| compound | system | theory | remark | 1σ of the initial-state O 1s ΔBE across 8 sites (mean over non-OH O within 4 Å of the defect, vs. the same atoms without the defect) [eV] |
|---|---|---|---|---|
| amorphous Ga-Zn-O with Ga:Zn = 5:1 | O vacancy holding two H (charge +2) | r2SCAN meta-GGA | not checked against measurements; a learned potential made the glass; with the core hole its sign may differ | 0.06 |